## Al1 Cu1 Li4 Se4 (Pmmn, no. 59)
r2SCAN+rVV10 results
enthalpy of formation: -1.1 eV atom⁻¹

## (PHICl)(PHI2) (P1)
r2SCAN+D4 results
net spin moment: 0.0 Bohr magnetons per atom

## Co4 Ni1 Pt1 (P-6, no. 174), transition: Curie
PBE force theorem results
Curie–Weiss temperature from the magnetic force theorem: 1593 K
width of the magnon spectrum from force-theorem calculations: 535 meV
spin-wave stiffness D from the magnetic force theorem: 848 meV Å²

## Be1 Ge2 N4 Zn1 (I-4, no. 82)
r2SCAN+rVV10 results
computed electronic band gap: 2.9 eV

## Bi1 Lu1 Rh1 (P-62m, no. 189)
DFT-r2SCAN results
enthalpy of formation: -0.8 eV atom⁻¹

## Ni1 O6 Sr2 Te1 (I4/m, no. 87)
DFT-r2SCAN results
net spin moment: 0.0 Bohr magnetons per atom

## As1 Fe1 Nb1 (P-62m, no. 189), no spin
DFT-PBE results
density: 8.75 g/cm^3
cohesive energy per atom: 5.36 eV atom⁻¹
density of states at the Fermi level: 1.48 per eV per atom

## Ag1 Ge1 Na1 S3 (Cc, no. 9)
HSEsol results
enthalpy of formation: -0.6 eV atom⁻¹

## BeZnSi2As4 (I-42m)
DFT-r2SCAN results
computed electronic band gap: 0.8 eV

## Cs2 Fe1 H5 (Cm, no. 8)
DFT-HSE06 results
computed electronic band gap: 2.3 eV

## Na4VO4 (P-1)
DFT-r2SCAN results
net spin moment: 0.0 Bohr magnetons per atom

## UZr2 (P-6m2)
DFT-r2SCAN results
net spin moment: 0.8 Bohr magnetons per atom